Q: What does r2SCAN+rVV10 give for Ba3BiO (Pm-3m, no. 221)?
A: The elastic bulk modulus is 44 GPa, the shear modulus of elasticity is 24 GPa and the E is 62 GPa.

Q: What does r2SCAN+rVV10 give for anosovite-type tantalum(V) nitride?
A: The elastic bulk modulus is 264 GPa, the shear modulus of elasticity is 109 GPa and the E is 286 GPa.

Task: estimate the r2SCAN+rVV10 result for Li2Ce4N4S3 (R3m, no. 160).
Answer: elastic bulk modulus 89 GPa, shear modulus of elasticity 48 GPa and E 122 GPa

Task: estimate the r2SCAN+U result for Ba2CuFeO5 (Pmmm, no. 47).
Answer: elastic bulk modulus 126 GPa, shear modulus of elasticity 71 GPa and E 179 GPa

Task: estimate the r2SCAN+rVV10 result for CsCaP (P4/nmm, no. 129).
Answer: elastic bulk modulus 26 GPa, shear modulus of elasticity 13 GPa and E 34 GPa

Q: What does r2SCAN+rVV10 give for Ca2HfZrSb2 (P-4m2)?
A: The elastic bulk modulus is 68 GPa, the shear modulus of elasticity is 40 GPa and the E is 101 GPa.

Q: What does r2SCAN give for Nb4N5 (I4/m)?
A: The elastic bulk modulus is 290 GPa, the shear modulus of elasticity is 171 GPa and the E is 428 GPa.

Q: What does r2SCAN+rVV10 give for Hf2N2Po (P6_3/mmc, no. 194)?
A: The elastic bulk modulus is 141 GPa, the shear modulus of elasticity is 63 GPa and the E is 164 GPa.

Q: What does r2SCAN+rVV10 give for VOF3 (vanadium oxytrifluoride) (Cc, no. 9)?
A: The elastic bulk modulus is 33 GPa, the shear modulus of elasticity is 20 GPa and the E is 49 GPa.

Task: estimate the r2SCAN+rVV10 result for MgMo4B4 (P-4m2, no. 115).
Answer: elastic bulk modulus 194 GPa, shear modulus of elasticity 161 GPa and E 378 GPa

Q: What does r2SCAN+rVV10 give for VMo4B2As (I4/mcm, no. 140)?
A: The elastic bulk modulus is 271 GPa, the shear modulus of elasticity is 140 GPa and the E is 358 GPa.

Q: What does r2SCAN+rVV10 give for Ba3PdO (Pnma, no. 62)?
A: The elastic bulk modulus is 39 GPa, the shear modulus of elasticity is 15 GPa and the E is 39 GPa.

Q: What does r2SCAN+rVV10 give for CsMgPt5Bi2 (P4/mmm, no. 123)?
A: The elastic bulk modulus is 59 GPa, the shear modulus of elasticity is 35 GPa and the E is 88 GPa.

Task: estimate the r2SCAN+rVV10 result for BaSi (Cmcm).
Answer: elastic bulk modulus 37 GPa, shear modulus of elasticity 21 GPa and E 53 GPa

Task: estimate the r2SCAN+rVV10 result for Li2BaI4 (P4/nbm, no. 125).
Answer: elastic bulk modulus 18 GPa, shear modulus of elasticity 8 GPa and E 20 GPa